Calculated properties

Crystal; System; Functional; Remark; Result
Zn_Si near the interface of an a-SiO2 layer on a-InGaZnO4 (model #2); interface 2, depth 1.6 Å into a-SiO2, 4 oxygen neighbors; hybrid DFT (HSE06); "one site in one model; a metastable level; includes a wider rearrangement of the stack; involves a charge at which the stack's own anions bond to each other; not converged with the cell's size; this method missed its lab check"; "transition level above valence band of amorphous InGaZnO4 (+1/0) 1.44 eV; transition level below conduction band of amorphous InGaZnO4 (+1/0) 1.19 eV; transition level above valence band of amorphous SiO2 (+1/0) 2.26 eV; transition level below conduction band of amorphous SiO2 (+1/0) 5.22 eV"
interstitial-type Cu defect near the boundary of non-crystalline Al2O3 on non-crystalline InGaZnO4; 1.2 Å from interface 1 in a-InGaZnO4, bonded to 4 O for q = +3 and to 3 O for q = +1; hybrid DFT (HSE06); "one site in one model; the glass itself may hold the carrier"; "transition level above valence band of amorphous InGaZnO4 (+2/+1) 2.04 eV; transition level below conduction band of amorphous InGaZnO4 (+2/+1) 0.59 eV; transition level above valence band of amorphous Al2O3 (+2/+1) 1.63 eV; transition level below conduction band of amorphous Al2O3 (+2/+1) 3.80 eV"